Q: What does transition-state theory on rev-vdW-DF2//r2SCAN+rVV10 give for the reaction Ru(EtCp)2 → C14H17Ru* + H* (by C-H scission; Ru(EtCp)2 = bis(ethylcyclopentadienyl)ruthenium) at a full inhibitor layer of butyl(dimethylamino)dimethylsilane (bound by SiMe2(nBu)(NMe2) → SiC8H20N* + ½ H2; 1.9 per nm²) on clean ruthenium (0001) surface (1.57 nm² supercell, gas pressure 10 Pa) (remark: not checked against measurements; an unconfirmed saddle; the inhibitors move aside, over an unknown barrier; with estimated vibrations)?
A: The Arrhenius activation energy Ea with the adsorbed state as initial state, T = 250 °C is 0.84 eV, the base-10 logarithm of the unimolecular rate constant from the adsorbed state in s⁻¹ at 250 °C is 4.8, the log kb (base 10, backward reaction, s⁻¹) at 250 °C is 7.8 and the log10 of the reactive sticking probability at 250 °C is -8.2.

Q: What does transition-state theory on r2SCAN+rVV10 give for HfCl4 adsorbed on monoclinic HfO2(001) (aminated, bridging NH2: 3.8 nm⁻², bridging OH: 3.8 nm⁻²) (1.06 nm² surface unit cell) (remark: not checked against measurements; the slab has a lower form)?
A: The Arrhenius activation energy for molecular desorption (250 °C) is 2.29 eV, the log₁₀ of the Arrhenius prefactor for desorption of the intact molecule, in s⁻¹, at 250 °C is 17.4, the base-10 logarithm of the rate constant for desorption of the intact molecule in s⁻¹ at 150 °C is -9.8, the base-10 logarithm of the rate constant for desorption of the intact molecule in s⁻¹ at 250 °C is -4.6, the base-10 logarithm of the rate constant for desorption of the intact molecule in s⁻¹ at 350 °C is -1.1 and the base-10 logarithm of the rate constant for desorption of the intact molecule in s⁻¹ at 450 °C is 1.4.

Task: estimate the rev-vdW-DF2//r2SCAN+rVV10 result for the reaction AlH3(NMe3) → AlH3* + NMe3 (AlH3(NMe3) = trihydrido(trimethylamine)aluminium) at a full inhibitor layer of (dimethylamino)trimethylsilane (bound by SiMe3(NMe2) + H* → SiC3H9* + C2H7N; 2.8 per nm²) on amorphous SiO2 with 4.1 OH per 100 Å² of surface (1.45 nm² surface unit cell) (remark: not checked against measurements; from a constrained structure, not a true saddle; one patch of a glass that a learned potential made; the products lie above the transition state; the slab has a lower form).
Answer: ETS − E(separated reactants) 0.17 eV and inhibitor-induced shift in transition-state energy (inhibited minus uninhibited surface, each at its best site) 0.41 eV

Q: What does transition-state theory on optB88-vdW//r2SCAN+rVV10 give for bis(ethylcyclopentadienyl)ruthenium adsorbed on a full inhibitor layer of aniline (bound by aniline → C6H6N* + ½ H2; 3.9 per nm²), less one molecule per cell, on clean copper (100) surface (1.01 nm² surface unit cell) (remark: not checked against measurements; crowded by its periodic images; with estimated vibrations)?
A: The Arrhenius activation energy for molecular desorption (250 °C) is 1.05 eV, the base-10 logarithm of the rate constant for desorption of the intact molecule in s⁻¹ at 150 °C is 5.7, the base-10 logarithm of the rate constant for desorption of the intact molecule in s⁻¹ at 250 °C is 8.1 and the base-10 logarithm of the rate constant for desorption of the intact molecule in s⁻¹ at 350 °C is 9.7.

Task: estimate the r2SCAN+rVV10 result for the reaction [C2H6N]* + Mo(cht)(CO)3 → [C2H6N]Mo(cht)(CO)2* + CO (Mo(cht)(CO)3 = tricarbonyl(cycloheptatriene)molybdenum) at a full inhibitor layer of bis(dimethylamino)dimethylsilane (bound by SiMe2(NMe2)2 → SiC4H12N* + C2H6N*; 1.1 per nm²), less one molecule per cell, on pristine TiN(100) (1.78 nm² surface unit cell) (remark: a spectator ligand has slipped on or left its metal; an unconfirmed saddle; other bonds change too).
Answer: reacting Mo–N bond distance at the saddle point 2.17 Å and reacting Mo–C bond distance at the saddle point 2.81 Å

Task: estimate the r2SCAN+rVV10 result for the reaction Hf(NMe2)4 → Hf(NMe2)3* + NMe2* (Hf(NMe2)4 = tetrakis(dimethylamido)hafnium) at a full inhibitor layer of phenylphosphonic acid (bound by PhPO3H2 → PC6H6O3* + ½ H2; 2.0 per nm²) on clean tungsten (110) surface (1.48 nm² surface unit cell) (remark: not checked against measurements; from a constrained structure, not a true saddle).
Answer: ETS − E(separated reactants) 1.15 eV, ΔE‡ (from the adsorbed state) 2.17 eV and inhibitor-induced shift in transition-state energy (inhibited minus uninhibited surface, each at its best site) 4.73 eV

Task: estimate the transition-state theory on rev-vdW-DF2//r2SCAN+rVV10 result for H2 adsorbed on a full inhibitor layer of 2,2,6,6-tetramethyl-3,5-heptanedione (enol) (bound by Hthd + OH* → C11H19O2* + H2O; 1.8 per nm²) on amorphous Al2O3 with 7.2 OH per 100 Å² of surface (1.11 nm² supercell, gas pressure 10 Pa) (remark: r2SCAN+rVV10 missed its lab check on layers' densities and losses; one patch of a glass that a learned potential made; the slab has a lower form).
Answer: lg θeq for molecular adsorption at 250 °C, with no reactions considered -8.3